DFT results

Compound & Space group & Case & Theory & Remark & Result \\
\hline
GeSi$_{3}$O$_{8}$ & Immm & - & DFT (PBEsol) & - & unit cell dimension a 5.472 Å; lattice constant b 5.990 Å; c 6.038 Å; ρ 4.780 g/cc; average nearest-neighbor distance 1.781 Å \\
LuPtCu$_{4}$ & F-43m & - & DFT-LDA & - & calculated band-gap energy 0.00 eV \\
Si3Ge5 & P-43m & - & DFT (PBE) & without LO-TO splitting & highest Γ-point phonon frequency 390 cm⁻¹ \\
RbCuO & I4/mmm & started as I4/m & DFT (PBEsol) & - & energy relative to the I4/mmm phase 0.00 meV/atom \\
stannous sulfide & - & two-dimensional (2D) nanosheet, -0.75% biaxial strain in its plane & DFT (PBEsol) & - & VBM depth below vacuum 4.40 eV \\
GeWO$_{5}$ & Pm & - & DFT (r2SCAN) & - & calculated E$_{g}$^dir 1.656 eV \\
BeZnSe2 & P3m1 & +4.5% shear strain between [0001] and [11-20] & GW (G₀W₀@PBE) & - & calculated band-gap energy 3.27 eV \\
ScPbPI$_{2}$ & P-6m2 & - & rVV10 & - & electron effective mass 0.87 m0 \\